Relaxed structures from a DFT study of La on Zr's site next to Ti on Zr's site in ZrO2 (P21/c)

They can include metastable forms, forms that only their symmetry keeps from distorting, and reference structures, such as a clean host or a free molecule. Many lattices were held, and may come from another functional. Learned potentials proposed many of the starting structures, and made any amorphous part.

A supercell with the defect (1 La, 96 O, 1 Ti and 46 Zr atoms, charge -2, net moment 1 μB), relaxed in HSE06:
144
Lattice="-4.2917 -10.4497 -5.2508 4.2917 -10.4497 5.2508 -11.1685 5.2249 5.2802" pbc="T T T"
Zr -3.36 -10.217 -3.701
O -4.955 -9.119 -2.705
O -4.51 -11.801 -2.457
O -4.506 -6.578 -2.499
O -2.617 -14.758 -1.844
O -7.778 -9.55 -1.835
O -2.607 -9.55 -1.827
O -2.657 -4.387 -1.811
Zr -6.064 -10.67 -1.516
Zr -6.069 -5.449 -1.517
Zr -3.823 -13.289 -1.093
Zr -8.968 -8.061 -1.09
Zr -3.832 -8.064 -1.089
O -2.113 -17.342 -0.756
O -7.26 -12.168 -0.791
O -2.133 -12.151 -0.784
O -2.114 -6.955 -0.793
O -12.41 -6.939 -0.774
O -7.263 -6.948 -0.781
O -0.214 -9.169 -0.167
O -5.389 -14.4 -0.116
O -0.242 -14.384 -0.128
O -10.532 -9.178 -0.112
O -5.418 -9.186 -0.108
O -10.504 -3.951 -0.111
O -5.413 -3.967 -0.102
O -0.227 -3.986 -0.107
O -0.088 -19.467 0.027
O -4.94 -11.718 0.147
O -10.079 -6.493 0.143
O -4.935 -6.503 0.126
O -3.053 -13.975 0.795
O -8.21 -8.727 0.812
O -3.11 -8.725 0.789
O -13.242 -3.545 0.82
O -8.203 -3.484 0.826
O -3.093 -3.549 0.863
Zr -1.33 -18.045 1.107
Zr -6.497 -12.842 1.113
Zr -1.352 -12.842 1.109
Zr -11.653 -7.623 1.115
Zr -6.496 -7.623 1.112
Zr -1.355 -7.628 1.117
Zr -11.61 -2.387 1.134
Zr -6.487 -2.372 1.11
Zr -1.35 -2.431 1.127
Zr -4.256 -15.449 1.538
Zr 0.915 -15.444 1.526
Zr -4.25 -10.237 1.543
Zr 0.833 -10.183 1.486
Zr -9.391 -5.002 1.537
Zr 0.903 -5.034 1.53
Zr -4.228 0.246 1.498
Zr -9.404 -10.226 1.554
Zr -4.259 -5.026 1.556
O -2.588 -11.39 1.848
O -7.688 -11.34 1.849
O -7.675 -6.103 1.825
O -7.685 -0.874 1.843
O -2.522 -0.891 1.819
O -2.555 -16.569 1.863
O -2.556 -6.15 1.86
O -12.826 -6.132 1.876
O -0.91 -9.2 2.346
O -0.677 -14.355 2.5
O -5.808 -14.324 2.515
O -10.957 -9.081 2.523
O -5.828 -9.108 2.522
O -10.939 -3.878 2.522
O -5.815 -3.884 2.519
O -0.664 -3.908 2.517
O -5.806 1.345 2.508
O -0.229 -11.823 2.738
O -0.198 -6.584 2.74
O -5.349 -17.023 2.772
O -5.37 -11.792 2.771
O -10.492 -11.73 2.792
O -10.491 -6.557 2.769
O -5.365 -6.585 2.757
O -10.498 -1.338 2.775
O -5.356 -1.345 2.755
O 1.329 -9.458 3.333
O -3.485 -14.775 3.444
O -8.632 -9.553 3.438
O -3.518 -9.576 3.449
O -8.626 -4.335 3.438
O -8.635 0.913 3.435
O -8.614 -14.779 3.452
O -3.487 -4.361 3.456
Zr -6.917 -15.893 3.746
Zr -6.907 -10.647 3.744
Zr -1.733 -10.618 3.715
Zr -1.74 -5.49 3.735
Zr -6.92 -5.445 3.741
Zr -6.917 -0.21 3.728
Zr -12.086 -10.669 3.771
Zr -12.07 -5.459 3.75
Zr -12.085 -0.232 3.759
Zr -4.654 -13.261 4.169
Zr 0.448 -13.313 4.174
Zr -9.769 -13.24 4.189
Zr -9.833 -8.054 4.172
Zr -4.678 -8.058 4.171
Ti 0.495 -7.986 4.249
Zr -9.814 -2.829 4.169
Zr -4.668 -2.85 4.155
Zr -9.853 2.406 4.179
O -8.096 -6.974 4.429
O 2.157 -12.375 4.513
O -2.949 -12.157 4.474
O -8.085 -12.143 4.489
O -2.969 -6.954 4.472
O -8.106 -1.701 4.459
O -1.081 -9.15 5.135
O -6.238 -3.954 5.13
O -6.243 -9.171 5.155
O -10.919 -11.667 5.406
O -5.764 -11.7 5.396
O -0.621 -11.708 5.378
O -10.985 -6.499 5.372
O -5.787 -6.477 5.363
O -0.638 -6.466 5.406
O -10.938 -1.285 5.393
O -5.779 -1.26 5.389
O -10.884 3.896 5.52
O 1.308 -8.773 6.021
O -9.065 -8.748 6.06
O -3.916 -8.717 6.069
O -9.046 -3.493 6.052
O -3.906 -3.499 6.056
O -9.046 1.689 6.059
Zr -2.179 -7.619 6.348
Zr -7.365 -7.581 6.375
Zr -7.338 -2.366 6.362
Zr -5.114 -10.203 6.806
Zr -5.094 -5.01 6.795
O -8.643 -6.14 6.959
O -8.543 -11.356 7.11
O -3.36 -6.094 7.086
O -8.534 -0.891 7.112
O -6.552 -3.755 7.735
O -6.706 -9.119 7.791
O -6.139 -6.617 7.941
La -7.9 -5.315 9.066
